Computed values

According to DFT-r2SCAN, Mg4Ag3 in R-3 has a real part of the dielectric function at 633 nm of -20 and an Im(ε) at 633 nm of 28.
At the DFT-r2SCAN level, NaIn3S5 in #55 shows an elastic tensor component C44 of 24.5 GPa, an elastic tensor component C55 of 26.6 GPa and an elastic tensor component C66 of 25.6 GPa.
At the DFT-r2SCAN level, La3CoIn in #167 shows a volume per atom of 30 Å3/atom.
According to DFT-r2SCAN, BaRhAl2 in #62 has a 5p-projected electron count per Ba site in the occupied bands of 5.9, a DOS-weighted average of E − EF over occupied Ba 5p states of -13.70 eV, a 4d-projected electron count per Rh site in the occupied bands of 8.6, a DOS-weighted average of E − EF over occupied Rh 4d states of -2.59 eV, a 3p-projected electron count per Al site in the occupied bands of 2.4 and a DOS-weighted average of E − EF over occupied Al 3p states of -2.70 eV.